Calculated properties

LaYO3 [C2/m] was studied in PET-OMat-S (machine-learned potential) (remark: doubtful: the cell and its end members may not have kept one structure), where its energy of mixing from La2O3 and Y2O3 in the P-3m1 structure equals 23.37 meV/atom.